First-principles data

Within HSE06, an In-on-Zn substitution in ordered Cd₀.₂₅Hg₀.₅Zn₀.₂₅Te (P4̄2m) (1 in 4) (remark: doubtful) is found to have a substitutional energy of 0.8 eV.

Within r2SCAN, Y substituting for Sn in Ca2SnO4 (Pbam) (1 in 4) is found to have a substitutional energy of -2.2 eV.